Computed values

Crystal	Symmetry	System	Functional	Result
Mg3Zn5S8	R3m	-	HSE06	calculated E_g^dir 3.570 eV
LaNi2AsN	Cmcm	+1.5% shear strain between [001] and [010]	PET-OMat-S (machine-learned potential)	E_strain 0.639 meV/atom; shear stress component 0.948 GPa